{"formula": "wurtzite GaN", "sg": "P63mc", "case": "Sc on Ga's site next to interstitial Be, charge +2, Cs symmetry", "xc": "HSE06 at r2SCAN's lattice", "mean distance from Be to 3 N neighbours (for the defect's Be) [Å]": 1.660}